First-principles data

formula & case & functional & remark & initial-state In 1s binding-energy shift (relative to its element's mean in the defect-free film) [eV] & initial-state In 1s binding-energy shift (relative to the same atom without the defect) [eV] \\
\hline
amorphous In-Ga-Zn oxide (In:Ga:Zn = 3:1:1) & In atom (bonded to 5 O; 3.04 Å from the defect) at interstitial H (charge +1; as a hydroxyl; nearest metals In at 2.6 Å, Ga at 2.7 Å, In at 2.7 Å, In at 2.8 Å and In at 2.8 Å) & r²SCAN & not checked against measurements; a learned potential made the glass; without the cell's charged background, about 0.2 eV higher per unit of positive charge; with the core hole its sign may differ & 0.13 & 0.20 \\
amorphous 3:2:1 indium-gallium-zinc oxide & In atom (bonded to 6 O; 3.77 Å from the defect) at an O vacancy holding one H (charge +1; as H on metal; the missing O was bonded to 1 In, 1 Ga and 1 Zn; nearest metals Ga at 1.8 Å, In at 2.1 Å, Zn at 2.3 Å, Ga at 3.1 Å and In at 3.7 Å) & r²SCAN & not checked against measurements; a learned potential made the glass; without the cell's charged background, about 0.2 eV higher per unit of positive charge; with the core hole its sign may differ & 0.15 & 0.13 \\
a-In-Ga-O (cation ratio In:Ga = 3:1) & In atom (bonded to 5 O; to 6 O without the defect; 2.36 Å from the defect) at an O vacancy (charge +2; the missing O was bonded to 4 In; nearest metals In at 2.2 Å, In at 2.4 Å, In at 2.7 Å, In at 2.7 Å and In at 3.3 Å) & r²SCAN & not checked against measurements; a learned potential made the glass; includes a lasting rearrangement of the glass; without the cell's charged background, about 0.2 eV higher per unit of positive charge; with the core hole its sign may differ & -0.30 & 0.28 \\
a-In-Zn-O (cation ratio In:Zn = 1:2) & In atom (bonded to 6 O; 2.85 Å from the defect) at interstitial H (charge -1; as a hydroxyl; nearest metals In at 2.5 Å, In at 2.6 Å, In at 2.8 Å, In at 2.9 Å and In at 3.3 Å) & r²SCAN & not checked against measurements; a learned potential made the glass; metals trap two of the electrons, and in HSE06 such forms are almost never as stable as charge +1; includes a lasting rearrangement of the glass; without the cell's charged background, about 0.2 eV higher per unit of positive charge; with the core hole its sign may differ & 0.14 & 0.17 \\
a-In-Zn-O (cation ratio In:Zn = 5:1) & In atom (neighbours O at 2.07, 2.14, 2.15, 2.15 and 2.19 Å; nearest metal Zn at 3.02 Å; 2.54 Å from the defect) at an O vacancy (charge +2; the missing O was bonded to 2 In and 1 Zn; nearest metals Zn at 2.1 Å, In at 2.5 Å, In at 2.5 Å, Zn at 2.6 Å and In at 3.4 Å) & r²SCAN & not checked against measurements; a learned potential made the glass; without the cell's charged background, about 0.2 eV higher per unit of positive charge; with the core hole its sign may differ & 0.05 & 0.52 \\
amorphous 4:1:1 indium-gallium-zinc oxide & In atom (bonded to 6 O; 3.59 Å from the defect) at an O vacancy (charge 0; the missing O was bonded to 3 In and 1 Zn; nearest metals In at 1.9 Å, In at 2.2 Å, Zn at 2.5 Å, In at 2.6 Å and Ga at 3.2 Å) & r²SCAN & not checked against measurements; a learned potential made the glass; with the core hole its sign may differ & 0.19 & -0.03 \\
a-In-Ga-O (cation ratio In:Ga = 2:1) & In atom (bonded to 5 O; to 6 O without the defect; 2.58 Å from the defect) at an O vacancy holding one H (charge -1; as H on metal; the missing O was bonded to 4 In; nearest metals In at 2.0 Å, In at 2.2 Å, In at 2.4 Å, In at 2.6 Å and Ga at 3.4 Å) & r²SCAN & not checked against measurements; a learned potential made the glass; it may ionize in a larger cell; metals trap two of the electrons, and in HSE06 such forms are almost never as stable as charge +1; includes a lasting rearrangement of the glass; without the cell's charged background, about 0.2 eV higher per unit of positive charge; with the core hole its sign may differ & 0.21 & 0.27 \\
a-In-Zn-O (cation ratio In:Zn = 2:1) & In atom (bonded to 6 O; 3.76 Å from the defect) at interstitial H (charge +1; as a hydroxyl; nearest metals Zn at 2.4 Å, Zn at 2.5 Å, In at 2.6 Å, Zn at 2.6 Å and Zn at 3.0 Å) & r²SCAN & not checked against measurements; a learned potential made the glass; without the cell's charged background, about 0.2 eV higher per unit of positive charge; with the core hole its sign may differ & 0.24 & 0.15 \\
a-In-Ga-O (cation ratio In:Ga = 1:2) & In atom (bonded to 5 O; 3.67 Å from the defect) at interstitial H (charge -1; as a hydroxyl; nearest metals Ga at 2.3 Å, Ga at 2.4 Å, Ga at 2.6 Å, Ga at 3.0 Å and In at 3.3 Å) & r²SCAN & not checked against measurements; a learned potential made the glass; metals trap two of the electrons, and in HSE06 such forms are almost never as stable as charge +1; without the cell's charged background, about 0.2 eV higher per unit of positive charge; with the core hole its sign may differ & -0.02 & 0.04 \\